Relaxed structures from a DFT study of Cu(acac)2 adsorbed on Al-terminated θ-CuAl2(001) precovered with 2.7 CH3CH(CH2)CH3 per nm²

They can include metastable forms and reference structures, such as a clean host or a free molecule. Learned potentials proposed many of the starting structures, and made any amorphous part.

A slab (Al80C30Cu31H59O4), relaxed in rev-vdW-DF2 with the first 60 atoms held:
204
Lattice="13.5152 0 0 0 13.5152 0 0 0 25" pbc="T T F"
Al 2.275 0.068 6
Al 5.474 0.428 6
Al 13.447 2.275 6
Al 3.131 2.635 6
Al 7.681 2.771 6
Al 10.88 3.131 6
Al 5.338 4.978 6
Al 8.537 5.338 6
Al 13.087 5.474 6
Al 2.771 5.834 6
Al 10.744 7.681 6
Al 0.428 8.041 6
Al 4.978 8.177 6
Al 8.177 8.537 6
Al 2.635 10.384 6
Al 5.834 10.744 6
Al 10.384 10.88 6
Al 0.068 11.24 6
Al 8.041 13.087 6
Al 11.24 13.447 6
Cu 0 0 7.218
Cu 9.461 1.352 7.218
Cu 5.406 2.703 7.218
Cu 1.352 4.055 7.218
Cu 10.812 5.406 7.218
Cu 6.758 6.758 7.218
Cu 2.703 8.109 7.218
Cu 12.164 9.461 7.218
Cu 8.109 10.812 7.218
Cu 4.055 12.164 7.218
Al 3.987 0.924 8.435
Al 7.186 1.284 8.435
Al 11.736 1.419 8.435
Al 1.419 1.779 8.435
Al 9.393 3.627 8.435
Al 12.591 3.987 8.435
Al 3.627 4.122 8.435
Al 6.826 4.482 8.435
Al 1.284 6.33 8.435
Al 4.482 6.69 8.435
Al 9.033 6.826 8.435
Al 12.232 7.186 8.435
Al 6.69 9.033 8.435
Al 9.889 9.393 8.435
Al 0.924 9.529 8.435
Al 4.122 9.889 8.435
Al 12.096 11.736 8.435
Al 1.779 12.096 8.435
Al 6.33 12.232 8.435
Al 9.529 12.591 8.435
Cu 0 0 9.653
Cu 9.461 1.352 9.653
Cu 5.406 2.703 9.653
Cu 1.352 4.055 9.653
Cu 10.812 5.406 9.653
Cu 6.758 6.758 9.653
Cu 2.703 8.109 9.653
Cu 12.164 9.461 9.653
Cu 8.109 10.812 9.653
Cu 4.055 12.164 9.653
Al 10.688 7.682 10.737
Al 0.43 7.951 10.723
Al 2.289 0.128 10.795
Al 7.703 2.768 10.837
Al 10.947 3.117 10.832
Al 2.777 5.822 10.832
Al 5.003 8.155 10.791
Al 8.133 8.53 10.836
Al 2.588 10.399 10.762
Al 5.867 10.706 10.78
Al 10.419 10.903 10.795
Al 8.057 13.097 10.791
Al 11.282 13.481 10.832
Al 5.507 0.439 10.863
Al 13.437 2.251 10.886
Al 3.116 2.715 10.891
Al 5.296 5.024 10.879
Al 8.567 5.411 10.926
Al 13.069 5.398 10.866
Al 0.024 11.257 10.873
Cu 5.319 2.716 12.09
Cu 2.78 8.122 12.055
Cu 12.152 9.466 12.086
Cu 8.156 10.749 12.096
Cu 4.118 12.191 12.107
Cu 9.569 1.331 12.169
Cu 1.285 4.039 12.176
Cu 10.849 5.439 12.196
Cu 6.784 6.79 12.197
Cu 13.512 13.464 12.18
Al 4.345 9.925 12.945
Al 9.402 3.614 13.035
Al 6.909 4.438 13.042
Al 12.459 7.249 12.96
Al 9.844 9.013 12.953
Al 0.976 9.495 12.985
Al 1.833 11.983 13.014
Al 6.496 12.334 12.982
Al 9.739 12.426 12.958
Al 1.533 1.705 13.065
Al 1.528 6.362 13.209
Al 3.996 0.832 13.29
Al 4.779 7.366 13.445
Al 7.474 1.235 13.49
Al 11.648 0.741 13.568
Al 12.837 4.673 13.611
Al 8.927 6.474 13.638
Al 7.046 9.103 13.615
Al 12.307 11.469 13.553
Al 3.297 3.989 13.673
Cu 5.721 2.722 14.391
O 2.82 5.691 14.388
O 4.674 0.722 15.006
C 3.8 6.58 15.093
H 2.425 8.294 15.142
H 0.008 9.081 15.23
H 9.354 10.907 15.235
O 4.113 3.587 15.275
O 7.438 1.443 15.383
H 10.977 9.004 15.411
H 0.756 0.3 15.502
H 11.68 5.612 15.531
H 7.341 5.783 15.545
C 12.745 11.092 15.502
H 3.692 11.786 15.535
C 11.548 1.023 15.565
C 12.453 4.823 15.59
C 8.316 6.312 15.572
C 6.878 9.504 15.608
H 6.181 10.37 15.594
H 10.71 1.737 15.682
H 0.15 11.672 15.665
H 1.486 3.817 15.84
H 9.635 3.861 15.753
H 8.06 7.361 15.786
C 3.027 7.676 15.827
H 11.156 0.052 15.928
H 11.922 3.941 15.976
H 6.276 8.665 16.014
C 12.974 9.666 16.01
H 8.113 11.92 16
C 4.895 13.466 16.03
H 13.051 2.449 16.072
C 4.532 5.795 16.113
H 0.468 6.21 16.15
H 11.968 11.573 16.126
C 4.59 4.456 16.235
C 8.798 11.074 16.172
H 3.738 8.348 16.335
C 11.662 8.934 16.273
C 3.829 12.482 16.385
C 0.415 0.581 16.513
C 7.221 0.795 16.499
C 12.702 1.487 16.467
H 11.827 7.867 16.481
H 2.866 12.996 16.527
C 0.025 5.287 16.574
H 2.361 7.24 16.591
H 8.736 8.983 16.59
C 8.021 9.825 16.583
H 8.164 3.826 16.737
C 9.187 4.234 16.691
C 9.14 5.755 16.736
H 10.172 6.141 16.672
C 6.067 0.051 16.784
C 1.159 4.279 16.784
H 4.982 6.383 16.917
H 9.53 11.369 16.942
H 9.289 0.69 17.046
H 1.246 1.11 17.012
H 5.969 3.061 17.14
H 11.145 9.375 17.144
H 1.326 10.103 17.061
H 0.215 13.174 17.078
H 2.037 4.765 17.238
C 0.341 9.654 17.266
H 4.079 11.902 17.283
C 5.152 3.746 17.425
C 8.313 0.868 17.521
H 0.842 3.47 17.459
H 9.77 3.821 17.529
H 0.5 8.63 17.641
H 6.091 12.992 17.709
C 12.196 1.705 17.9
H 8.352 1.883 17.949
H 11.384 2.445 17.937
H 4.368 3.127 17.895
C 12.944 5.641 17.946
H 12.163 6.413 17.879
C 7.481 9.979 18.012
C 8.576 6.21 18.09
H 13.379 10.24 18.069
H 6.772 10.821 18.066
H 5.537 4.456 18.169
H 7.528 5.885 18.201
H 8.6 7.305 18.186
H 8.158 0.149 18.334
H 11.807 0.756 18.308
H 6.944 9.074 18.335
H 12.49 4.747 18.405
H 13.001 2.048 18.571
H 0.209 6.01 18.633
H 8.293 10.171 18.734
H 9.154 5.783 18.928

A slab (Al80C30Cu31H59O4), relaxed in rev-vdW-DF2 with the first 60 atoms held:
204
Lattice="13.5152 0 0 0 13.5152 0 0 0 25" pbc="T T F"
Al 2.275 0.068 6
Al 5.474 0.428 6
Al 13.447 2.275 6
Al 3.131 2.635 6
Al 7.681 2.771 6
Al 10.88 3.131 6
Al 5.338 4.978 6
Al 8.537 5.338 6
Al 13.087 5.474 6
Al 2.771 5.834 6
Al 10.744 7.681 6
Al 0.428 8.041 6
Al 4.978 8.177 6
Al 8.177 8.537 6
Al 2.635 10.384 6
Al 5.834 10.744 6
Al 10.384 10.88 6
Al 0.068 11.24 6
Al 8.041 13.087 6
Al 11.24 13.447 6
Cu 0 0 7.218
Cu 9.461 1.352 7.218
Cu 5.406 2.703 7.218
Cu 1.352 4.055 7.218
Cu 10.812 5.406 7.218
Cu 6.758 6.758 7.218
Cu 2.703 8.109 7.218
Cu 12.164 9.461 7.218
Cu 8.109 10.812 7.218
Cu 4.055 12.164 7.218
Al 3.987 0.924 8.435
Al 7.186 1.284 8.435
Al 11.736 1.419 8.435
Al 1.419 1.779 8.435
Al 9.393 3.627 8.435
Al 12.591 3.987 8.435
Al 3.627 4.122 8.435
Al 6.826 4.482 8.435
Al 1.284 6.33 8.435
Al 4.482 6.69 8.435
Al 9.033 6.826 8.435
Al 12.232 7.186 8.435
Al 6.69 9.033 8.435
Al 9.889 9.393 8.435
Al 0.924 9.529 8.435
Al 4.122 9.889 8.435
Al 12.096 11.736 8.435
Al 1.779 12.096 8.435
Al 6.33 12.232 8.435
Al 9.529 12.591 8.435
Cu 0 0 9.653
Cu 9.461 1.352 9.653
Cu 5.406 2.703 9.653
Cu 1.352 4.055 9.653
Cu 10.812 5.406 9.653
Cu 6.758 6.758 9.653
Cu 2.703 8.109 9.653
Cu 12.164 9.461 9.653
Cu 8.109 10.812 9.653
Cu 4.055 12.164 9.653
Al 7.979 13.12 10.676
Al 5.479 0.459 10.762
Al 13.454 2.295 10.826
Al 3.145 2.621 10.805
Al 7.705 2.757 10.825
Al 5.374 4.997 10.829
Al 8.545 5.33 10.78
Al 13.09 5.538 10.753
Al 2.813 5.857 10.814
Al 0.403 8.081 10.8
Al 8.166 8.543 10.848
Al 2.603 10.392 10.812
Al 5.827 10.672 10.792
Al 11.203 13.392 10.834
Al 2.294 0.065 10.895
Al 10.842 3.177 10.884
Al 10.764 7.71 10.89
Al 4.974 8.114 10.864
Al 10.343 10.841 10.922
Al 0.031 11.231 10.876
Cu 5.51 2.739 12.122
Cu 1.402 4.089 12.128
Cu 2.709 8.1 12.11
Cu 8.041 10.77 12.126
Cu 4.097 12.157 12.123
Cu 0.059 13.476 12.104
Cu 9.466 1.443 12.173
Cu 10.797 5.442 12.167
Cu 6.72 6.755 12.188
Cu 12.092 9.497 12.21
Al 3.758 4.344 12.947
Al 6.422 12.54 12.915
Al 4.008 1.008 13.03
Al 11.831 1.565 12.991
Al 7.223 4.43 13.008
Al 1.03 6.458 12.96
Al 9.088 7.027 12.997
Al 4.372 9.826 12.982
Al 9.279 12.72 12.988
Al 12.658 4.098 13.07
Al 0.947 9.583 13.061
Al 1.524 1.923 13.335
Al 1.946 12.022 13.322
Al 12.198 11.718 13.365
Al 9.866 9.605 13.516
Al 7.274 1.612 13.592
Al 4.493 7.035 13.57
Al 12.013 7.3 13.568
Al 7.022 8.884 13.567
Al 9.825 3.53 13.678
O 10.525 12.14 14.182
Cu 13.424 0.259 14.451
O 12.958 11.834 15.029
O 2.125 12.665 15.029
C 10.1 11.011 15.103
H 7.987 11.626 15.122
O 1.135 1.802 15.215
H 4.9 3.224 15.255
H 10.816 0.902 15.4
H 3.31 5.904 15.448
H 8.203 6.348 15.419
C 4.157 6.619 15.54
C 11.525 7.382 15.532
H 2.822 9.142 15.531
C 7.169 1.605 15.618
C 6.928 8.827 15.587
C 10.136 3.59 15.686
H 0.521 5.994 15.675
H 10.814 6.551 15.703
H 5.993 8.263 15.707
H 10.934 8.304 15.666
H 4.587 11.899 15.676
H 5.023 5.991 15.823
C 8.844 11.514 15.807
H 6.515 0.743 15.863
H 8.181 1.303 15.941
H 10.299 4.669 15.866
H 6.675 9.861 15.886
H 12.197 3 15.966
H 7.207 3.733 16.043
H 1.754 7.824 16.038
H 9.156 3.373 16.141
C 12.407 11.268 16.147
C 2.812 12.996 16.071
C 11.137 10.82 16.152
C 5.199 3.046 16.302
H 8.973 8.594 16.287
H 9.052 12.492 16.276
C 10.984 1.29 16.419
C 1.79 1.758 16.359
C 6.702 2.825 16.43
C 11.216 2.801 16.446
C 7.999 6.695 16.448
C 2.602 8.445 16.358
C 7.965 8.221 16.546
H 13.275 8.208 16.47
C 3.882 12.051 16.515
H 4.659 2.153 16.65
H 2.108 3.847 16.575
H 12.749 5.183 16.58
C 13.416 6.059 16.586
C 12.597 7.349 16.628
H 8.55 10.816 16.598
H 7.025 6.268 16.744
C 3.814 7.581 16.689
H 3.451 11.063 16.739
C 2.569 0.677 16.77
H 11.835 0.738 16.856
H 4.865 3.908 16.901
H 4.661 8.264 16.868
H 10.091 1.025 17.011
H 0.75 10.672 17.032
H 8.772 6.264 17.104
H 10.779 10.34 17.066
C 1.708 3.007 17.171
H 2.277 9.033 17.233
C 13.344 11.21 17.309
H 0.655 3.25 17.385
H 4.433 12.421 17.389
H 0.568 5.974 17.458
H 0.13 12.23 17.608
H 3.107 0.803 17.71
C 7.066 2.679 17.913
C 11.295 3.25 17.914
H 2.767 6.087 17.894
H 11.48 4.329 18.009
C 3.6 6.801 17.994
C 11.961 7.513 18.016
C 7.677 8.614 18.004
H 8.147 2.536 18.054
H 2.269 2.936 18.111
H 11.37 8.439 18.078
H 7.644 9.707 18.138
H 11.278 6.673 18.23
H 12.884 10.714 18.173
H 6.556 1.8 18.345
H 4.502 6.226 18.261
H 6.7 8.214 18.323
H 10.345 3.033 18.428
H 12.093 2.716 18.459
H 6.761 3.567 18.492
H 8.445 8.21 18.685
H 3.368 7.477 18.834
H 12.725 7.538 18.811

A slab (Al80C20Cu30H45), relaxed in rev-vdW-DF2 with the first 60 atoms held:
175
Lattice="13.5152 0 0 0 13.5152 0 0 0 25" pbc="T T F"
Al 2.275 0.068 6
Al 5.474 0.428 6
Al 13.447 2.275 6
Al 3.131 2.635 6
Al 7.681 2.771 6
Al 10.88 3.131 6
Al 5.338 4.978 6
Al 8.537 5.338 6
Al 13.087 5.474 6
Al 2.771 5.834 6
Al 10.744 7.681 6
Al 0.428 8.041 6
Al 4.978 8.177 6
Al 8.177 8.537 6
Al 2.635 10.384 6
Al 5.834 10.744 6
Al 10.384 10.88 6
Al 0.068 11.24 6
Al 8.041 13.087 6
Al 11.24 13.447 6
Cu 0 0 7.218
Cu 9.461 1.352 7.218
Cu 5.406 2.703 7.218
Cu 1.352 4.055 7.218
Cu 10.812 5.406 7.218
Cu 6.758 6.758 7.218
Cu 2.703 8.109 7.218
Cu 12.164 9.461 7.218
Cu 8.109 10.812 7.218
Cu 4.055 12.164 7.218
Al 3.987 0.924 8.435
Al 7.186 1.284 8.435
Al 11.736 1.419 8.435
Al 1.419 1.779 8.435
Al 9.393 3.627 8.435
Al 12.591 3.987 8.435
Al 3.627 4.122 8.435
Al 6.826 4.482 8.435
Al 1.284 6.33 8.435
Al 4.482 6.69 8.435
Al 9.033 6.826 8.435
Al 12.232 7.186 8.435
Al 6.69 9.033 8.435
Al 9.889 9.393 8.435
Al 0.924 9.529 8.435
Al 4.122 9.889 8.435
Al 12.096 11.736 8.435
Al 1.779 12.096 8.435
Al 6.33 12.232 8.435
Al 9.529 12.591 8.435
Cu 0 0 9.653
Cu 9.461 1.352 9.653
Cu 5.406 2.703 9.653
Cu 1.352 4.055 9.653
Cu 10.812 5.406 9.653
Cu 6.758 6.758 9.653
Cu 2.703 8.109 9.653
Cu 12.164 9.461 9.653
Cu 8.109 10.812 9.653
Cu 4.055 12.164 9.653
Al 2.283 0.079 10.811
Al 5.514 0.433 10.771
Al 13.386 2.304 10.786
Al 3.144 2.623 10.822
Al 5.36 5.003 10.829
Al 8.528 5.286 10.782
Al 13.085 5.52 10.774
Al 2.814 5.849 10.788
Al 0.418 8.03 10.799
Al 4.978 8.129 10.843
Al 2.638 10.373 10.83
Al 5.838 10.678 10.815
Al 10.392 10.916 10.779
Al 0.088 11.228 10.823
Al 8.035 13.121 10.783
Al 11.221 13.453 10.826
Al 7.679 2.735 10.872
Al 10.805 3.166 10.904
Al 10.752 7.677 10.87
Al 8.155 8.537 10.864
Cu 5.435 2.716 12.138
Cu 1.387 4.061 12.107
Cu 10.814 5.42 12.142
Cu 2.733 8.089 12.131
Cu 12.174 9.43 12.132
Cu 8.081 10.815 12.099
Cu 4.081 12.139 12.127
Cu 13.513 13.501 12.136
Cu 9.423 1.399 12.201
Cu 6.723 6.789 12.188
Al 3.714 4.368 12.945
Al 11.793 1.518 13.025
Al 7.083 4.445 13.016
Al 1.112 6.391 12.969
Al 9.875 9.379 13.014
Al 4.352 9.817 12.991
Al 6.426 12.499 12.955
Al 3.99 0.918 13.069
Al 1.487 1.76 13.06
Al 12.645 4.027 13.068
Al 9.034 6.851 13.05
Al 0.935 9.524 13.099
Al 11.989 11.741 13.067
Al 1.782 12.018 13.083
Al 9.491 12.605 13.104
Al 12.055 7.228 13.491
Al 7.228 1.601 13.58
Al 9.71 3.577 13.583
Al 4.585 7.045 13.557
Al 6.968 8.998 13.552
H 4.614 2.659 15.273
H 7.28 10.746 15.277
C 7.289 9.65 15.446
H 11.141 1.346 15.509
H 3.329 6.127 15.547
C 4.363 6.528 15.503
C 11.923 7.505 15.486
H 9.423 9.36 15.535
C 7.175 1.554 15.604
C 9.937 3.867 15.569
H 9.9 4.973 15.634
H 5.022 5.642 15.604
H 0.46 8.214 15.575
H 11.323 8.423 15.616
H 0.489 5.682 15.67
H 3.849 9.288 15.755
H 6.712 0.58 15.859
H 8.234 1.462 15.908
H 12.067 3.678 15.891
H 11.337 6.688 15.943
H 8.322 7.117 15.896
H 9 3.521 16.038
H 6.781 3.649 16.009
H 6.394 9.44 16.056
C 13.259 7.667 16.233
C 8.55 9.272 16.226
C 4.956 2.562 16.316
C 6.48 2.66 16.417
C 11.128 3.358 16.392
C 11.152 1.834 16.503
C 0.366 6.312 16.57
H 4.607 1.586 16.696
C 4.591 7.46 16.699
H 5.634 7.809 16.66
C 8.503 7.828 16.723
H 2.617 8.386 16.662
C 3.678 8.685 16.663
H 4.459 3.351 16.902
H 10.264 1.468 17.045
H 12.047 1.479 17.037
H 1.354 6.423 17.039
H 8.916 11.274 17.022
H 9.442 7.539 17.218
H 13.234 5.76 17.27
H 12.697 9.511 17.262
H 7.684 7.699 17.45
C 8.817 10.239 17.386
C 13.089 8.51 17.503
H 3.844 9.34 17.534
C 11.119 3.973 17.8
H 11.092 5.072 17.756
C 6.903 2.615 17.89
H 9.74 9.973 17.926
H 7.992 2.725 18
C 4.428 6.696 18.02
H 0.53 8.637 18.037
H 5.126 5.845 18.07
H 3.406 6.296 18.122
H 7.983 10.214 18.106
H 12.378 8.025 18.191
H 6.617 1.649 18.34
H 10.225 3.642 18.354
H 12.006 3.672 18.38
H 6.419 3.416 18.473
H 4.623 7.348 18.887
